First-principles data

In2AlPSb2 in P3m1, neutral In-on-Al antisite (next to 4 Sb), 48-atom cell, from the pure elements by PET-OMat-S (machine-learned potential) → E_form 0.2 eV
CeNbO4 in I41/a, (001) surface, 5.6 Å film by r2SCAN → total magnetic moment per atom 0.2 μB per atom
Ti2WAl in Fm-3m, (110) surface, 6.7 Å film by HSE12 → calculated band-gap energy 0.0 eV
Sc3P2Bi in P63/mmc, neutral Sc on the Bi site, periodic cell with 36 atoms by HSE06 → DOS near EF (about ±0.4 eV) 0.375 states/eV per atom
CaRh6As4 in P-6m2, Ge-on-As substitution (9-fold site), sublattice concentration 1/12 by HSE06 → substitution energy -0.3 eV
MgInSnBi in P4mm, (110) surface plane, film 14.6 angstroms in thickness by PBEsol → workfunction 4.0 eV
TiNb2As in I-4, (100) surface plane, film 10.2 angstroms in thickness by PBEsol → DOS near EF (about ±0.2 eV) 0.908 states/eV per atom
KTlCl4 in I41/a, (101) surface plane, film 12.6 angstroms in thickness by WC → ionization energy 6.9 eV
Pd2CuIn4 in R-3m, (10-11) surface, 3.6 Å film by SevenNet-l3i5 (machine-learned potential) → surface energy γ 0.6 J/m2
Sc3Ag4Ge2 in P31m, neutral Ge-site vacancy, periodic cell with 27 atoms by r2SCAN → DOS near EF (about ±0.4 eV) 0.500 states/eV per atom
ordered In0.25Al0.75P0.5As0.5 in Amm2, neutral As-site vacancy (next to 2 Al and 2 In), periodic cell with 32 atoms by PBEsol (remark: doubtful: the moment doesn't fit the electron count, so bands are partly filled on this k-mesh) → net spin magnetic moment per cell 0.569 μ_B, maximum site-projected spin moment 0.043 μ_B
ordered In0.5Al0.5As0.5Sb0.5 in R3m, (11-20) surface plane, film 8.6 angstroms in thickness by LDA → calculated minimum vertical band gap 1.119 eV
Co8Ga in I4/mmm, (001) surface, 3.5 Å film by HSE06 (remark: doubtful: it includes the strain energy of another functional's geometry) → surface energy γ 1.7 J/m2
Sr2Ag, (101) film, roughly 10 Å in thickness, outermost Sr sites occupied by Ba by SOGGA → workfunction 2.4 eV
ordered Mg0.5Hg0.5S in Pmc21, (010) surface plane, film 14.0 angstroms in thickness by HSEsol → calculated minimum vertical band gap 2.345 eV
ordered Zn0.25Mg0.75S in Fmm2 by PBEsol → orientationally averaged effective hole mass (harmonic average) 0.584 m₀
TlO3Cl in R3m, (11-20) surface plane, film 6.0 angstroms in thickness by PBEsol → surface energy γ 0.1 J/m2
Cd3B2O6 in P-1, neutral Cd interstitial, periodic cell with 44 atoms by PBEsol → calculated maximum gap around the Fermi energy 0.947 eV, calculated HOMO-LUMO energy gap ΔEHL 0.947 eV
NaSe in P63/mmc, (11-20) surface plane, film 7.0 angstroms in thickness by PBEsol → calculated band-gap energy 0.7 eV
CaCu2Sb2O4Se2 in C2/m, Bi substituting for Sb, 1 in 8 by optB88-vdW → DOS near EF (about ±0.4 eV) 0.382 states/eV per atom
YTa3N6 in P21/m, P substituting for N (site 1 of 6), 8.33% P by RS-DDH+SOC → calculated HOMO-LUMO energy gap ΔEHL 0.062 eV
SrCa2LaIr in P2/m, Rh-on-Ir substitution, sublattice concentration 1/6 by r2SCAN → substitution energy 0.1 eV
Pb4SnS5 in R-3m, (11-20) surface plane, film 8.3 angstroms in thickness by TASK → ionization energy 4.3 eV
Ba6ZrS8 in Fm-3m, neutral Ba vacancy, 30-atom cell, from the pure elements by MS1 (remark: doubtful: it includes the strain energy of another functional's geometry) → E_form 7.4 eV
WO3 in P-421m, Ru-on-W substitution, sublattice concentration 1/8 by r2SCAN (remark: doubtful) → calculated maximum gap around the Fermi energy 0.263 eV; vs observed: undoped WO3 (P21/c): band gap = 2.6 eV (bulk)
V8Ir in I4/mmm, (110) surface plane, film 18.8 angstroms in thickness by HSE06 → calculated band-gap energy 0.0 eV
Ag6Al5 in Cm, neutral Al-site vacancy (next to 8 Ag and 4 Al), periodic cell with 33 atoms by PBEsol → DOS near EF (about ±0.4 eV) 0.317 states/eV per atom
BaPdGa6 in P4/mmm, Cu-on-Pd substitution, sublattice concentration 1/4 by rev-vdW-DF2 → DOS near EF (about ±0.4 eV) 0.315 states/eV per atom
CuPtF6 in P-1, Sb-on-Cu substitution (site 1 of 2), sublattice concentration 1/6 by r2SCAN → unit-cell parameter a 5.052 Å, cell length b 4.951 Å, unit-cell edge length c 9.831 Å, mean distance between the dopant and its 6 nearest neighbours 2.176 Å, ΔV/V (per-atom volumes) 4.782 %
TiTa2VSi8 in C2, neutral Si-site vacancy (next to 2 Si, 4 Ta and 2 Ti), 36-atom cell, μi = μi(pure element) by r2SCAN → E_form -0.5 eV
ordered Sn0.25Ge0.75 in P-1, In-on-Sn substitution (next to 2 Ge and 2 Sn), sublattice concentration 1/8 by BEEF-vdW → DOS near EF (about ±0.4 eV) 0.118 states/eV per atom
Hg2InSe in C2/m by HSEsol → calculated band-gap energy 0.0 eV